First-principles data

Formula  Symmetry  Functional  Result
LiBaInAs2  #119  r2SCAN meta-GGA  volume per atom 25.3 Å³/atom
BeGaAsTe  R3m  r2SCAN+rVV10  theoretical Eg 1.32 eV
KNaThF6  #147  r2SCAN meta-GGA  theoretical Eg 7.34 eV
CoFeO2(OH)2  #14  r2SCAN+rVV10  crystal density 5.07 g/cm3; E_hull (compound itself excluded from the hull) 29 meV/atom; E_coh per atom 4.60 eV/atom
Gd2Ir3Pt  #166  r2SCAN meta-GGA  maximum local moment m_max 7.12 μ_B; magnetic polarization J 1.51 T; unsigned degree of spin polarisation at EF 10 %; energy advantage of parallel spin alignment over the best alternative arrangement 15 meV per magnetic atom
Li2ReO3  #167  r2SCAN meta-GGA  theoretical direct band gap 1.56 eV
K2LiAlH6  P-3m1  r2SCAN meta-GGA  volume per atom 13.2 Å³/atom
Li2ZrN2  #164  r2SCAN meta-GGA  crystal density 4.37 g/cm3; E_coh per atom 5.00 eV/atom
Ni3CuAl2  P-3m1  r2SCAN meta-GGA  modulus of rigidity 44.7 GPa; Young's modulus 124 GPa
Rb2KAcCl6  #225  r2SCAN+rVV10  volume per atom 38.1 Å³/atom
LiScZrO4  #74  HSE06 hybrid DFT  theoretical Eg 5.20 eV
RbPdF3  #221  r2SCAN meta-GGA  magnetic moment per atom 0.00 Bohr magnetons per atom